Simulation summary

- BaZrO3 (barium zirconium oxide) (Imma), Ta at the Zr position, 1 of 8 replaced: DFT-LDA (remark: doubtful: it includes the strain energy of another functional's geometry) energy of substitution 1.8 eV
- LaSe2 (P21/c), Bi substituting for Se (next to 1 Se), 1 in 16: r2SCAN+D4 (remark: doubtful) energy of substitution 1.2 eV
- chalcopyrite ZnSnAs2 (I-42d), S substituting for As, 1 in 16: r2SCAN+rVV10+SOC (remark: doubtful: it includes the strain energy of another functional's geometry) energy of substitution 0.0 eV
- C15 NbCr2 (Fd-3m), Cu at the Cr position, 1 of 16 replaced: HSE06 hybrid DFT energy of substitution -0.2 eV
- ordered Sn0.1875Si0.3125Ge0.5 (I-4), In at the Si position (site 2 of 3), 1 of 10 replaced: r2SCAN+rVV10 energy of substitution 0.5 eV
- Sc2Pt3IrGe4 (C222), Sn at the Ge position (site 1 of 3), 1 of 12 replaced: r2SCAN meta-GGA energy of substitution 0.3 eV
- WMoCu2Al8 (P312), Zn at the Al position (next to 6 Al, 3 Cu and 3 W), 1 of 24 replaced: r2SCAN meta-GGA energy of substitution 0.5 eV
- AuAg2SiSe4 (I-42m), Sb at the Si position, 1 of 4 replaced: SG4 (remark: doubtful: it includes the strain energy of another functional's geometry) energy of substitution 1.0 eV
- L21 MnCo2Si, Re at the Co position, 1 of 16 replaced: MACE-MPA-0 (machine-learned potential) energy of substitution 0.9 eV
- B1 cadmium monoxide, Er at the Cd position, 1 of 16 replaced: DFT (PBEsol) energy of substitution -5.1 eV
- ZrNiCuSi2 (I-4m2), Y at the Zr position, 1 of 5 replaced: SevenNet-l3i5 (machine-learned potential) energy of substitution -0.3 eV
- InGaZnO4 (R3m), Be substituting for Zn, 1 in 7: r2SCAN meta-GGA energy of substitution -1.8 eV
- ordered In0.5Ga0.5As (R-3m), B at the Ga position, 1 of 7 replaced: DFT (PBEsol) energy of substitution 0.9 eV
- Ti3Ir4In (P4/mmm), Hg at the In position, 1 of 4 replaced: HSE06 hybrid DFT (remark: doubtful: it includes the strain energy of another functional's geometry) energy of substitution 1.0 eV
- Ga2S2Te (I41md), Br at the Te position, 1 of 6 replaced: HSE06 hybrid DFT energy of substitution 0.8 eV
- ordered In0.75Al0.25As (Pm), Ge at the Al position (site 1 of 2), 1 of 4 replaced: r2SCAN meta-GGA (remark: doubtful) energy of substitution 1.6 eV